{"formula": "MoRuNi", "sg": "#12", "case": "(001) surface, 12.0 Å thick", "xc": "DFT-PBEsol", "WF [eV]": 4.9}
{"formula": "PdPtBr2Cl2", "case": "isolated sheet", "xc": "DFT (LDA)", "remark": "doubtful: it includes the strain energy of another functional's geometry", "enthalpy of mixing from the two-dimensional end members PdPtCl4 and PdPtBr4 of the same structure type [meV per atom]": 1.629}
{"formula": "marcasite-type RuSb2", "sg": "Pnnm", "case": "(010) surface, 10.0 Å film", "xc": "DFT-PBEsol", "WF [eV]": 4.7}
{"formula": "tetragonal BiOBr", "sg": "P4/nmm", "case": "sheet, 3 layers", "xc": "r2SCAN+D3(BJ)", "electron affinity (EA) [eV]": 4.8}